Calculated properties

scheelite-type BaMoO4 (I41/a) was studied in a fit to the RPA's screening (on r2SCAN's bands), where its inverse range of the screening equals 1.36 Å⁻¹.
SiBrCl2 (P2_1/c) was studied in a fit to the RPA's screening (on r2SCAN's bands), where its inverse range of the screening equals 1.21 Å⁻¹.
Within a fit to the RPA's screening (on r2SCAN's bands), RbCdGeAs2 (P-1) is found to have an inverse range of the screening of 1.16 Å⁻¹.
Within a fit to the RPA's screening (on r2SCAN's bands), Li5NbO5 (C2/m) is found to have an inverse range of the screening of 1.34 Å⁻¹.
Within a fit to the RPA's screening (on r2SCAN's bands), H2S5 (C2/c) is found to have an inverse range of the screening of 1.22 Å⁻¹.
Within a fit to the RPA's screening (on r2SCAN's bands), KErSe2 (R-3m) is found to have an inverse range of the screening of 1.21 Å⁻¹.
SiBr2Cl2 (C2/c) was studied in a fit to the RPA's screening (on r2SCAN's bands), where its inverse range of the screening equals 1.22 Å⁻¹.
Ca2PN3 (Cmce) was studied in a fit to the RPA's screening (on r2SCAN's bands), where its inverse range of the screening equals 1.42 Å⁻¹.